{"compound": "oxidation of the Si-Si linkage in Si(SiH₃)(OH)₂-SiH₃ (a molecular model of silicon) in aqueous media with HOCl as the oxidant", "system": "3 further explicit waters, etchant at 1 mol/L, an alternative to the lowest path found, multistep oxidation", "method": "DLPNO-CCSD(T)/CBS//B3LYP-D4 plus ωB97M-V/SMD solvation", "remark": "this method missed its lab check; only the oxidant's O transfer was searched, and its Cl transfer may be much faster", "Gibbs energy barrier at 25 °C (largest rise from the reactants or any minimum reached first) [kJ/mol]": 88.9}
{"compound": "H₃PO₄-promoted hydrolytic cleavage of the Si–O bond of Si(OH)₃-OSi(NH₂)₃ (a cluster representing silicon oxynitride) in water", "system": "3 further explicit waters, etchant at 1 mol/L, associative path", "method": "r²SCAN-D4/SMD//B3LYP-D4", "remark": "this method missed its lab check", "Gibbs energy barrier at 25 °C (largest rise from the reactants or any minimum reached first) [kJ/mol]": 85.6, "log10 of the Eyring rate per bond in s⁻¹ (25 °C, 1 mol/L of etchant)": -2.2}
{"compound": "H₃O⁺ attack on SiH₂(OH)-SiH₃ (a molecular model of silicon) in water with hydrolysis of the Si–Si bond", "system": "3 further explicit waters, etchant at 1 mol/L, direct path with no adduct", "method": "ωB97M-V/SMD//B3LYP-D4", "remark": "this method missed its lab check; probably too high, as the hydronium must stay beside the bond", "Gibbs energy barrier at 25 °C (largest rise from the reactants or any minimum reached first) [kJ/mol]": 151.2, "log10 of the Eyring rate per bond in s⁻¹ (25 °C, 1 mol/L of etchant)": -13.7, "log10 of the second-order Eyring rate constant per bond in L mol⁻¹ s⁻¹ (25 °C, dilute limit)": -13.7}
{"compound": "Ge-Ge bond-breaking attack of NH₂O⁻(aq) on the Ge(GeH₃)₃-GeH₃ cluster model of germanium", "system": "3 further explicit waters, etchant at 1 mol/L, direct path with no adduct", "method": "PBE0-D3(BJ)/SMD//B3LYP-D4", "remark": "this method missed its lab check; ωB97M-V's barriers for Ge and SiGe are far above those from measured etch rates", "Gibbs energy barrier at 25 °C (largest rise from the reactants or any minimum reached first) [kJ/mol]": 134.3, "log10 of the Eyring rate per bond in s⁻¹ (25 °C, 1 mol/L of etchant)": -10.7}
{"compound": "Si–O bond scission in SiF₃-OSiH₃, a molecular model of SiO₂, via acidic hydrolysis with H₃O⁺ in water", "system": "4 further explicit waters, etchant at 1 mol/L, associative path", "method": "DLPNO-CCSD(T)/CBS//B3LYP-D4 plus ωB97M-V/SMD solvation", "remark": "this method missed its lab check; probably too high, as the hydronium must stay beside the bond", "Gibbs energy barrier at 25 °C (largest rise from the reactants or any minimum reached first) [kJ/mol]": 66.9, "log10 of the Eyring rate per bond in s⁻¹ (25 °C, 1 mol/L of etchant)": 1.1}
{"compound": "wet-etch step in which HF in water breaks the Si-O bond of the SiO₂ cluster model Si(OH)₃-OSi(OH)₃", "system": "1 further explicit water, etchant at 1 mol/L, associative path", "method": "PBE0-D3(BJ)/SMD//B3LYP-D4", "remark": "this method missed its lab check", "Gibbs energy barrier at 25 °C (largest rise from the reactants or any minimum reached first) [kJ/mol]": 67.9, "log10 of the Eyring rate per bond in s⁻¹ (25 °C, 1 mol/L of etchant)": 0.9}
{"compound": "Si-Si oxidation step for Si in NH₃/H₂O₂/H2O solution (cluster model: SiH₂F-SiH₃)", "system": "3 further explicit waters, etchant at 1 mol/L, its parts already together, multistep oxidation", "method": "LC-ωPBE-D3(BJ)/SMD//B3LYP-D4", "remark": "this method missed its lab check", "Gibbs energy barrier at 25 °C (largest rise from the reactants or any minimum reached first) [kJ/mol]": 51.7, "log10 of the Eyring rate per bond in s⁻¹ (25 °C, 1 mol/L of preassociated etchant)": 3.7}
{"compound": "Si–N bond-breaking reaction between H₃PO₄ and Si(OH)₃-NHSi(NH₂)₃ (silicon nitride in the cluster approximation) under aqueous conditions", "system": "3 further explicit waters, etchant at 1 mol/L, an alternative to the lowest path found, associative path", "method": "LC-ωPBE-D3(BJ)/SMD//B3LYP-D4", "remark": "this method missed its lab check; ωB97M-V's Si-N barriers are far below those from measured etch rates", "Gibbs energy barrier at 25 °C (largest rise from the reactants or any minimum reached first) [kJ/mol]": 46.9}
{"compound": "aqueous scission of the Si-Si bond in Si(OH)F-Si by HF together with H₃O⁺ on the edge of a 10-atom silicon cage terminated with H, a cluster model of Si (100)", "system": "3 further explicit waters, etchant at 1 mol/L, its parts already together, an alternative to the lowest path found, associative path", "method": "ωB97M-V/SMD//B3LYP-D4", "remark": "this method missed its lab check", "Gibbs energy barrier at 25 °C (largest rise from the reactants or any minimum reached first) [kJ/mol]": 83.0}
{"compound": "the aqueous cleavage of the Si-O bond of SiF3-OH by H3PO4", "system": "3 further explicit waters, etchant at 1 mol/L, associative path", "method": "PBE0-D3(BJ)/SMD//B3LYP-D4", "remark": "this method missed its lab check; rough, as its top isn't a saddle", "Gibbs energy barrier at 25 °C (largest rise from the reactants or any minimum reached first) [kJ/mol]": 40.7, "log10 of the Eyring rate per bond in s⁻¹ (25 °C, 1 mol/L of etchant)": 5.7}
{"compound": "Si–Si bond cleavage in the silicon cluster model Si(OH)₃-Si(OH)₃ by HF in water", "system": "3 further explicit waters, etchant at 1 mol/L, associative path", "method": "r²SCAN-D4/SMD//B3LYP-D4", "remark": "this method missed its lab check", "Gibbs energy barrier at 25 °C (largest rise from the reactants or any minimum reached first) [kJ/mol]": 79.8, "log10 of the Eyring rate per bond in s⁻¹ (25 °C, 1 mol/L of etchant)": -1.2}
{"compound": "oxidation of SiH-H at its Si-H bond, on an edge of an H-capped ten-atom cage cluster of silicon mimicking the (100) face, by H₂O₂ with HF in aqueous solution", "system": "3 further explicit waters, etchant at 1 mol/L, its parts already together, one-step oxidation", "method": "LC-ωPBE-D3(BJ)/SMD//B3LYP-D4", "remark": "this method missed its lab check", "Gibbs energy barrier at 25 °C (largest rise from the reactants or any minimum reached first) [kJ/mol]": 157.1, "log10 of the Eyring rate per bond in s⁻¹ (25 °C, 1 mol/L of preassociated etchant)": -14.7}